Calculations on SbN$_2$F$_5$ in Immm with r2SCAN+rVV10 yield a hole effective mass along b of 3.4 m₀ and a hole effective mass along the c axis of 50 m₀. Calculations on GdTlP$_2$Se$_6$ in P2$_1$ with r2SCAN+rVV10 yield a number of 6s electrons per thallium atom in filled states of 2.0, a VBM-referenced center of mass of the occupied Tl 6s partial DOS of -4.04 eV, a number of 6p electrons per thallium atom in filled states of 1.0, a number of 5d electrons per gadolinium atom in filled states of 1.8, a number of 4f electrons per gadolinium atom in filled states of 7.1 and a VBM-referenced center of mass of the occupied Gd 4f partial DOS of -5.28 eV. Calculations on ordered Zr$_{0.5}$Ti$_{0.5}$Bi$_2$ in I422 with r2SCAN+rVV10 yield an unscreened plasma frequency of 2.09 eV, an RMS Fermi velocity of 3.81 ×10⁵ m/s, a product of resistivity and mean free path of 45.1 ×10⁻¹⁶ Ω m², a minimum plasma frequency of 1.79 eV, a highest plasma frequency ω$_p$ in any direction of 2.60 eV and a ρ × λ (best axis) of 29.6 ×10⁻¹⁶ Ω m². Calculations on C$_9$H$_{11}$BO$_4$ in P$\bar{1}$ with r2SCAN+rVV10 shifted to the HSE06 gap yield a n(589 nm) at 52° from c of 1.53, a n (λ = 589 nm, E at 45° to a) of 1.86 and a refractive index for 589 nm light polarised at an angle of 28° to the b-axis of 1.93. With r2SCAN+rVV10, we obtain for Cd$_3$PAt$_3$ in Pm an energy above hull (E$_{hull}$) of 9 meV per atom, a crystallographic density D$_x$ of 6.40 g/cc and an energy of formation including the spin-orbit interaction of -0.307 eV atom⁻¹. Calculations on Al$_2$Rh$_3$La in P6/mmm with DFT (r2SCAN) yield a B$_0$ of 146 GPa. Calculations on PrTe2Se in Cmcm, No. 63 with r2SCAN+rVV10 yield a partial DOS of Pr 5d states at E$_F$ per eV and Pr atom of 0.025, a partial DOS of Te 5s states at E$_F$ per eV and Te atom of 0.025, a partial DOS of Te 5p states at E$_F$ per eV and Te atom of 0.26 and a partial DOS of Se 4p states at E$_F$ per eV and Se atom of 0.023. With DFT (r2SCAN), we obtain for SnSrTeO$_6$ in P$\bar{3}$1c a hydrostatic pressure coefficient of the energy gap of 45.9 meV/GPa, a computed volume deformation potential of the band gap a$_V$ of -4.03 eV, a computed derivative of the smallest direct gap with respect to ln V of -4.19 eV and a bulk modulus (K) of 87.9 GPa. With r2SCAN+rVV10, we obtain for IrF$_5$ in C2/c a G of 17.9 GPa, an elastic modulus of 44.3 GPa, a Poisson's ratio ν of 0.24, a crystallographic density D$_x$ of 6.32 g/cc, a bulk modulus (K) of 23.8 GPa and a universal anisotropy of 2.0. Calculations on K6HBr3Cl2 in C2/m with r2SCAN+rVV10 yield a ΔE$_f$ of -1.8 eV atom⁻¹. Calculations on PdZnCs$_2$F$_6$ in Fm$\bar{3}$m with DFT (r2SCAN) yield a volume per atom of 16 A^3/atom. With DFT (r2SCAN), we obtain for BaMgCu2 in P63/mmc a ΔE$_f$ of 0.0 eV atom⁻¹.